We ran r²SCAN on HSE06 geometries on B on N's site next to C on N's site in h-BN (P63/mmc) (at the measured lattice, charge 0, spin 1/2, about C1 symmetry, nucleus: B with 3 B at 1.59 to 1.76 Å and 1 C at 1.87 Å, part of the defect and with the most spin) and found that its e²qQ/h for ¹¹B is -3.77 MHz and its atomic spin population (Voronoi partitioning) is 0.391 electrons.

When B on Al's site next to B on Al's site in wurtzite AlN (P63mc) (charge +1, spin 1/2, about C1 symmetry, nucleus: B with 3 N at 1.52 Å, part of the defect, 2.84 Å from the atom with the most spin) is calculated with r²SCAN on HSE06 geometries, the e²qQ/h for ¹¹B is 3.72 MHz and the atomic spin population (Voronoi partitioning) is 0.002 electrons.

When a defect pair of a boron substitutional and a magnesium substitutional (B_C–Mg_C) in C (Fd-3m) (charge +1, spin 1, about C3v symmetry, nucleus: B with 3 C at 1.53 Å and 1 Mg at 1.87 Å, part of the defect, 3.26 Å from the atom with the most spin) is calculated with r²SCAN on HSE06 geometries, the e²qQ/h for ¹¹B is 4.74 MHz and the atomic spin population (Voronoi partitioning) is -0.002 electrons.

When a defect pair of a boron-for-silicon substitution and a sulfur-for-carbon substitution (B_Si–S_C) in 4H-SiC (4H polytype, charge 0, spin 1/2, on the hexagonal site of C and the hexagonal site of Si, about Cs symmetry, nucleus: B with 3 C at 1.69 Å and 1 S at 2.09 Å, part of the defect, 3.61 Å from the atom with the most spin) is calculated with r²SCAN on HSE06 geometries (remark: the cell is far too small for this state; sensitive to the k-mesh), the e²qQ/h for ¹¹B is 2.87 MHz and the atomic spin population (Voronoi partitioning) is 0.001 electrons.

When a defect pair of a boron-for-magnesium substitution and a scandium-for-magnesium substitution (B_Mg–Sc_Mg) in rock-salt MgO (charge -1, spin 1/2, about Cs symmetry, nucleus: B with 1 O at 1.37 Å, 2 Mg at 2.33 Å and 1 Sc at 2.38 Å, part of the defect and with the most spin) is calculated with r²SCAN on HSE06 geometries, the e²qQ/h for ¹¹B is 4.10 MHz and the atomic spin population (Voronoi partitioning) is 0.578 electrons.

When B on Si's site next to Te on Si's site in diamond cubic Si (Fd-3m) (charge 0, spin 1/2, about Cs symmetry, nucleus: B with 3 Si at 2.07 Å and 1 Te at 2.40 Å, part of the defect, 4.24 Å from the atom with the most spin) is calculated with HSE (remark: the cell is far too small for this state; sensitive to the k-mesh), the e²qQ/h for ¹¹B is 2.47 MHz, the quadrupolar asymmetry parameter ηQ is 0.00, the atomic spin population (Voronoi partitioning) is 0.046 electrons, the s-orbital spin population in the atom's PAW sphere is 0.001 electrons and the p-orbital spin population in the atom's PAW sphere is 0.019 electrons.